DFT results

compound  symmetry  system  method  remark  E_form [eV]
In5GaNAs5  P1  neutral In vacancy (site 3 of 5), 24-atom cell, from the pure elements  AM05  doubtful: it includes the strain energy of another functional's geometry  2.74
Pd2SnSe3  P-3, no. 147  neutral point defect Ne_i, 36-atom host supercell, chemical potentials taken from the elemental phases  PBEsol  -  1.94
NaPdTl2F6  I4/mmm  neutral Pd interstitial, 30-atom cell, from the pure elements  r2SCAN+SOC  doubtful: it includes the strain energy of another functional's geometry  1.37
ZrCuGa  F-43m, no. 216  neutral point defect V_Cu, 48-atom host supercell, chemical potentials taken from the elemental phases  r2SCAN  -  1.37